Simulation summary

bare (10-10) facet of hexagonal wurtzite ZnO, surface Zn atom (bonded to 3 O, and to C of the adsorbate; 0.2 Å above the adsorbate-free surface's top heavy atom) beside the adsorbed product of the step ZnEt2 → ZnEt* + Et*, adsorbed at an areal density of 0.75/nm²
functional: PBEsol ΔSCF on r²SCAN+rVV10 geometries
remark: its lab check passed, but had no case like this; its calibration, in a metal, may not carry over; the product may have lower forms
Zn 2p3/2 binding energy (referenced to the vacuum level of the adsorbate-free surface, calibrated to one measured line): 1025.91 eV